First-principles data

GGA-PBEsol gives Ga-site Fe (site 2 of 4) in AlGa$_4$InN$_6$ (P3m1) (8.33% Fe doping) a net spin moment of the cell of 5 μB and a largest spin moment on one atom of 3.740 μB.
PET-OMat-S (machine-learned potential) gives WNb$_2$CN$_2$ (Amm2) (remark: without LO-TO splitting) a highest zone-center phonon frequency of 634 cm⁻¹.
PET-OMat-S (machine-learned potential) gives the (11-20) surface of TlBiTe2 (R-3m) (9.0 Å film) a surface energy of 0.2 J/m².
GGA-PBE predicts that MgZnO2 (R-3m) has a lattice constant a of 3.038 Å, a lattice constant c of 29.72 Å, a density of 5.104 g/cm³, a mean distance to the nearest neighbour of 2.138 Å and a shortest distance between two atoms of 2.121 Å.